DFT results

Within rev-vdW-DF2, the band of the bend of CH bonded to two C and Ru (mixed with the C-C stretch of CH bonded to two C and Ru; the 3rd highest in wavenumber of 5 such; 2 modes per cell) at the reacting site before the step O-Ru(C5H5)* + HCOOH → O-Ru(O2CH)* + CpH (earlier: RuCp2 binds at O-H and loses Cp as CpH) on low-cristobalite SiO2(101) (single-silanol coverage: 4.9 nm⁻²) (1.6 nm² per periodic cell) (remark: such values missed their lab check in r2SCAN+rVV10) is found to have an intensity-weighted centroid of the harmonic frequencies of 1027 1/cm.